Computed values

Formula & Symmetry & System & Functional & Remark & Result & measured \\
\hline
Ge3Si3N8 & Pm & +4.5% shear strain between [100] and [010] & LDA & - & theoretical band-gap energy 3.2 eV & - \\
Sn$_2$GeTe$_3$ & P$\bar{3}$m1, trigonal & -1% strain applied along the [0001] axis & PET-MAD-S 1.6 (machine-learned potential) & - & volume per atom 30 Å³ per atom & - \\
NbTaSi$_2$ & R$\bar{3}$m, rhombohedral & - & optB88-vdW & - & electronic density of states near the Fermi level (within about 0.2 eV) 0.648 states/eV per atom; mean magnitude of the group velocity on the Fermi surface 4.891 10⁵ m/s & - \\
In$_4$Pd & Ccce, orthorhombic & - & PBE & - & volume per atom 25 Å³ per atom & - \\
Ga$_4$As$_3$Sb & Pmm2, orthorhombic & - & PET-OMat-S (machine-learned potential) & - & K$_0$ 54 GPa & - \\
TaOS & Pmn2$_1$, orthorhombic & - & PBE & doubtful: it includes the strain energy of another functional's geometry & formation energy per atom -1.6 eV/atom & - \\
lanthanum yttrium oxide & P3m1, trigonal & - & PBEsol & - & static relative permittivity 22 & LaYO3 (Pnma): static permittivity = 29 (film, La2O3 and Y2O3 combined 1:1) \\
Ga$_2$AlP$_3$ & Imm2, orthorhombic & at a pressure of 8 GPa & PBEsol & - & volume per atom 19 Å³ per atom & - \\
sodium scandium tetrafluoride & R$\bar{3}$m, rhombohedral & - & PBEsol & - & static relative permittivity 13 & - \\
TiPtTe4 & P2/m & - & LDA & - & electronic density of states near the Fermi level (within about 0.2 eV) 0.631 states/eV per atom; largest single-site spin moment (m$_{max}$) 0.000 Bohr magnetons & - \\
WGePbO$_6$ & P2, monoclinic & - & HSE06@PBE & - & theoretical minimum direct band gap 5.209 eV & - \\
titanium orthosilicate & Cmmm, orthorhombic & - & B3LYP & - & theoretical band-gap energy 3.0 eV & - \\
PdAgAuIn & P3m1 & - & PET-OMat-S (machine-learned potential) & - & formation energy per atom -0.1 eV/atom & - \\
SnSeS & - & sheet, +1.5% biaxial strain in its plane & HSE06@PBE & - & theoretical band-gap energy 1.7 eV & - \\
SnZn$_2$GeO$_6$ & R3, rhombohedral & - & rigid-ion Morse (force field) & - & VRH shear modulus G 108.9 GPa; Hill Young's modulus E$_H$ 278.5 GPa; elastic constant C$_{11}$ 362.2 GPa; elastic constant C$_{12}$ 133.1 GPa; elastic constant C$_{13}$ 133.7 GPa; elastic constant C$_{33}$ 363.9 GPa & - \\
CdI2-type iridium ditelluride & - & ε$_{biax}$ = +1.5% in the (11$\bar{2}$0) plane & LDA (VWN) & - & electronic density of states near the Fermi level (within about 0.2 eV) 0.588 states/eV per atom; mean magnitude of the group velocity on the Fermi surface 5.458 10⁵ m/s & - \\
NbZrCN & P4/mmm, tetragonal & -0.5% strain applied along the [001] axis & PBEsol & - & volume per atom 11 Å³ per atom & - \\
GeSi5 & P3m1 & - & LDA & - & volume per atom 20 Å³ per atom & - \\
Hf3NbC4 & Pm-3m & - & MACE-MPA-0 (machine-learned potential) & - & polycrystalline longitudinal sound velocity 7.043 km s⁻¹; v$_t$ (polycrystal) 4.222 km s⁻¹; Debye temperature from elastic constants 602.9 K & - \\
Ni$_3$Pd$_3$FeMn & P4mm, tetragonal & ε$_{biax}$ = -1.5% in the (001) plane & PBEsol & - & net spin moment 1.2 Bohr magnetons per atom & - \\
Na$_3$AsSe$_3$ & R3c, rhombohedral & - & SevenNet-l3i5+D3(BJ) (machine-learned potential) & - & lowest zone-center optical phonon frequency (negative if imaginary) 52.99 cm⁻¹ & - \\
MoSnTeO$_8$ & P3m1, trigonal & - & r2SCAN & - & average electron effective mass 0.51 m0 & - \\
BiInS3 & R3c & - & PET-OMAD-S (machine-learned potential) & without LO-TO splitting & highest phonon wavenumber at q = 0 (without LO–TO splitting) 302 cm⁻¹ & - \\
AuSbSn$_2$O$_6$ & Pmm2, orthorhombic & - & HSE06@PBE & - & theoretical band-gap energy 1.5 eV & - \\